DFT results

* FePd5Pt6 (Cmmm): r²SCAN sizes of spin moments (with spin-orbit coupling, Fe) 3.55 μB, sizes of spin moments (with spin-orbit coupling, Pt) 0.30 μB, net spin moment (with spin-orbit coupling) 6.47 μB per formula unit
* K4BiPu3S8 (R-3m): r2SCAN+rVV10 sizes of spin moments (with spin-orbit coupling, Pu) 4.57 μB, net spin moment (with spin-orbit coupling) 14.55 μB per formula unit
* tetragonal PaCs$_{4}$Se$_{4}$ (I$\bar{4}$2m, #121): r2SCAN+rVV10 sizes of spin moments (with spin-orbit coupling, Pa) 0.73 μB, net spin moment (with spin-orbit coupling) 0.95 μB per formula unit
* monoclinic VFe$_{2}$Te$_{3}$ (P2$_{1}$/m, #11): r2SCAN+rVV10 sizes of spin moments (with spin-orbit coupling, V) 1.92 μB
* monoclinic CoNaFr$_{2}$F$_{6}$ (C2/m, #12): r2SCAN+U sizes of spin moments (with spin-orbit coupling, Co) 3.15 μB
* Cl5 Na2 Pu1 (Cmcm): r2SCAN+rVV10 sizes of spin moments (with spin-orbit coupling, Pu) 4.51 μB, net spin moment (with spin-orbit coupling) 4.86 μB per formula unit
* hexagonal In$_{2}$HgMg$_{3}$Gd$_{3}$ (P$\bar{6}$2m, #189): r²SCAN sizes of spin moments (with spin-orbit coupling, Gd) 7.17 μB
* rhombohedral Pu$_{3}$ScCs$_{4}$S$_{8}$ (R$\bar{3}$m, #166): r2SCAN+rVV10 sizes of spin moments (with spin-orbit coupling, Pu) 4.54 μB, net spin moment (with spin-orbit coupling) 14.54 μB per formula unit
* tetragonal NbCs$_{2}$IBr$_{5}$ (I4mm, #107): r2SCAN+rVV10 sizes of spin moments (with spin-orbit coupling, Nb) 0.69 μB, net spin moment (with spin-orbit coupling) 1.00 μB per formula unit
* CsU(PO4)2 (C2/m): r2SCAN+U sizes of spin moments (with spin-orbit coupling, U) 0.82 μB, net spin moment (with spin-orbit coupling) 0.93 μB per formula unit
* trigonal MnPbCaBr$_{6}$ (P$\bar{3}$1c, #163): r2SCAN+U+rVV10 sizes of spin moments (with spin-orbit coupling, Mn) 4.56 μB
* U2Ru3Be (R-3m): r²SCAN sizes of spin moments (with spin-orbit coupling, U) 1.07 μB, sizes of spin moments (with spin-orbit coupling, Ru) 0.19 μB, net spin moment (with spin-orbit coupling) 2.03 μB per formula unit
* triclinic Ir$_{2}$Mn$_{2}$Ca$_{3}$O$_{12}$ (P1, #1): r2SCAN+U sizes of spin moments (with spin-orbit coupling, Mn) 2.92 μB, sizes of spin moments (with spin-orbit coupling, Ir) 0.76 μB, net spin moment (with spin-orbit coupling) 2.40 μB per formula unit
* monoclinic UScPb$_{2}$S$_{6}$ (P2$_{1}$/c, #14): r²SCAN sizes of spin moments (with spin-orbit coupling, U) 1.07 μB
* orthorhombic IrFrTeO$_{6}$ (Imma, #74): r²SCAN sizes of spin moments (with spin-orbit coupling, Ir) 0.58 μB
* orthorhombic RuTl$_{2}$KCl$_{6}$ (Pmmn, #59): r2SCAN+rVV10 sizes of spin moments (with spin-orbit coupling, Ru) 0.71 μB
* monoclinic PuAgCs$_{2}$I$_{6}$ (C2/m, #12): r2SCAN+rVV10 sizes of spin moments (with spin-orbit coupling, Pu) 4.74 μB, net spin moment (with spin-orbit coupling) 4.86 μB per formula unit
* tetragonal PaP$_{2}$S$_{6}$ (P4$_{2}$/m, #84): r2SCAN+rVV10 sizes of spin moments (with spin-orbit coupling, Pa) 0.85 μB, net spin moment (with spin-orbit coupling) 0.93 μB per formula unit
* rhombohedral OsCdMg$_{2}$O$_{6}$ (R3, #146): r²SCAN sizes of spin moments (with spin-orbit coupling, Os) 0.88 μB, net spin moment (with spin-orbit coupling) 1.91 μB per formula unit
* monoclinic NpLiICl$_{4}$ (C2/m, #12): r2SCAN+U sizes of spin moments (with spin-orbit coupling, Np) 2.74 μB
* cubic Am$_{3}$Ba$_{4}$NaO$_{12}$ (Im$\bar{3}$m, #229): r²SCAN sizes of spin moments (with spin-orbit coupling, Am) 3.56 μB
* Rb2MgNp2Se6 (C2/m): r2SCAN+rVV10 sizes of spin moments (with spin-orbit coupling, Np) 2.88 μB
* triclinic Ir$_{2}$Mn$_{2}$LaCa$_{3}$O$_{12}$ (P1, #1): r2SCAN+U sizes of spin moments (with spin-orbit coupling, Mn) 3.38 μB, sizes of spin moments (with spin-orbit coupling, Ir) 0.52 μB, net spin moment (with spin-orbit coupling) 5.36 μB per formula unit
* tetragonal Pt$_{6}$RhSb (P4/mmm, #123): r²SCAN sizes of spin moments (with spin-orbit coupling, Rh) 0.92 μB